Task: estimate the r²SCAN result for HfMoCN (space group P3m1).
Answer: a-axis lattice constant 3.041 Å, unit-cell parameter c 11.35 Å, mass per unit volume 10.98 g/cc and mean nearest-neighbor separation 2.223 Å